With r²SCAN, we obtain for tetragonal Ca-La-Mg compound CaLa<sub>3</sub>Mg<sub>5</sub> (space group P4/nmm) an enthalpy of formation of -0.12 eV per atom. With r2SCAN+rVV10, we obtain for monoclinic bismuth tin oxide (Bi<sub>2</sub>Sn<sub>2</sub>O<sub>5</sub>) (space group P2<sub>1</sub>) an enthalpy of formation of -1.50 eV per atom. With r²SCAN, we obtain for monoclinic B1 Hf2 Na1 O6 (space group Pc) a D<sub>calc</sub> of 7.51 g/cm³ and a cohesive energy per atom of 6.84 eV per atom. Calculations on Al2MoSe4 (space group P-1) (no spin) with r2SCAN+rVV10 yield an enthalpy of formation of -0.81 eV per atom.